DFT results

Q: What does HSE12s+SOC give for the (100) surface of BaRh2GeP [I4mm] (4.0 Å film)?
A: The calculated energy gap is 0.00 eV.

Task: estimate the PBEsol result for the (110) surface of VAu3 [P4/nmm] (8.8 Å film).
Answer: electron work function 4.99 eV

Q: What does PBEsol give for a (100) slab of Zr4PtCu (thickness ≈ 10 Å, Nb substituted for the outermost Zr)?
A: The D(E) averaged from about 0.2 eV below to about 0.2 eV above E_F is 1.030 states/eV per atom.

Task: estimate the r2SCAN result for La2Au4ZnGa3 [P-4m2].
Answer: D(E) averaged from about 0.4 eV below to about 0.4 eV above E_F 0.543 states/eV per atom

Q: What does HSE06 give for a (0001) slab of Ag4Cu (approximately 11 Å thick, {111} in cubic notation, with palladium replacing the outermost silver)?
A: The electron work function is 5.24 eV.

Q: What does HSEsol give for a neutral S interstitial in Mo3VS3Te5 [P1, No. 1] (24-atom supercell) (remark: doubtful: the cells may differ in a second way, such as a distortion that only some of them made, so their differences needn't come from the stated change)?
A: The D(E) averaged from about 0.4 eV below to about 0.4 eV above E_F is 0.209 states/eV per atom.

Task: estimate the r2SCAN result for As replacing S in Rb2NiS2 [Immm, No. 71] (6.25% As substitution).
Answer: cell spin magnetic moment 1 μ_B and largest atomic spin magnetic moment 0.322 μ_B

Q: What does HSE06 give for neutral O at an interstitial site in CaMnRhP2 [I-4m2, No. 119] (25-atom supercell)?
A: The D(E) averaged from about 0.4 eV below to about 0.4 eV above E_F is 0.245 states/eV per atom.

Task: estimate the PBEsol result for Sc replacing Ba in BaSrHfZrO6 [P21, No. 4] (1 out of 4).
Answer: substitutional energy 1.94 eV

Task: estimate the PET-OMAD-S+D3(BJ) (machine-learned potential) result for a two-dimensional crystal of VNICl3 [P-1, No. 2] (1-layer-thick film).
Answer: cleavage energy E_cl 0.29 J m⁻²

Q: What does PBEsol give for a (010) slab of Ca2Mn2P2N [C2/m, No. 12] (9.2 Å thin film)?
A: The calculated energy gap is 0.00 eV.

Q: What does HSE06 give for Fe replacing Ni (next to 7 Al, 1 Cu and 6 Ni) in Ni6CuAl5 [C2/m, No. 12] (1 out of 12)?
A: The substitutional energy is 1.82 eV.